BiF16La2Rb4Sb (P1) was studied in PBEsol, where its shear modulus equals 20 GPa and its Young's modulus equals 52 GPa.
Within r2SCAN+rVV10, triclinic CaGe2O5 is found to have a shear modulus of 71 GPa and a Young's modulus of 182 GPa.
NaP3Sn3 (Pmc2_1) was studied in r2SCAN, where its shear modulus equals 16 GPa and its Young's modulus equals 40 GPa.
Within r2SCAN, CrRh3 (P6_3/mmc) is found to have a shear modulus of 111 GPa and a Young's modulus of 288 GPa.
Within r2SCAN+rVV10, CoTe2 (P-3m1) is found to have a shear modulus of 25 GPa and a Young's modulus of 65 GPa.
Within r2SCAN+rVV10, As2GaGeLiSi4 (R3m) is found to have a shear modulus of 35 GPa and a Young's modulus of 88 GPa.
BiTe2 (C2/m) was studied in r2SCAN+rVV10, where its shear modulus equals 13 GPa and its Young's modulus equals 33 GPa.
BaLaO2 (R-3m) was studied in r2SCAN, where its shear modulus equals 52 GPa and its Young's modulus equals 131 GPa.
Within r2SCAN, Li4Lu2HfPt9Be38 (Imm2) is found to have a shear modulus of 134 GPa and a Young's modulus of 309 GPa.
S2ScTl (P6_3/mmc) was studied in r2SCAN, where its shear modulus equals 31 GPa and its Young's modulus equals 79 GPa.
BaPd2Al2 (I4/mmm) was studied in r2SCAN, where its shear modulus equals 14 GPa and its Young's modulus equals 37 GPa.
Within r2SCAN+U, AgCu3O4 (P4_2/m) is found to have a shear modulus of 37 GPa and a Young's modulus of 104 GPa.
CaGe2S2 (P-3m1) was studied in PBEsol, where its shear modulus equals 27 GPa and its Young's modulus equals 70 GPa.
PrRbS2 (R-3m) was studied in r2SCAN+rVV10, where its shear modulus equals 27 GPa and its Young's modulus equals 66 GPa.
Mo2N4Zr (Cc) was studied in r2SCAN, where its shear modulus equals 124 GPa and its Young's modulus equals 321 GPa.
In the lab, SiC (phase not stated) shows a shear modulus of 165 GPa and a Young's modulus of 400 GPa (whisker). SiC (carborundum) (P-3m1) was studied in r2SCAN, where its shear modulus equals 191 GPa and its Young's modulus equals 443 GPa.